With DFT (r2SCAN), we obtain for TiW2 (Cmme) an atomic volume of 16 Å³/atom.
With DFT (r2SCAN), we obtain for KNaCdS2 (I-4m2) a ΔH_f of -1.1 eV per atom.
With hybrid DFT (HSE06), we obtain for InSc₂Sb (R3̄m) (remark: without LO-TO splitting) a highest-frequency Γ mode without LO–TO splitting of 235 cm-1.
Calculations on PbZn4Se5 (Imm2) with DFT (r2SCAN) (remark: without LO-TO splitting) yield a highest-frequency Γ mode without LO–TO splitting of 221 cm-1.